First-principles data

Calculations on a single Os adatom on bare TiN(100) with r²SCAN+rVV10 yield a shortest interatomic distance to N at the top of the lowest hopping barrier of 2.36 Å, a height above the topmost atom of the clean surface at the saddle point of the lowest-barrier hop of 1.74 Å, a Bader charge at the saddle point of the lowest-barrier hop of -0.45 e and a magnitude of the adatom's Hirshfeld magnetic moment (spin only) at the easiest hop's transition state of 1.82 Bohr magnetons.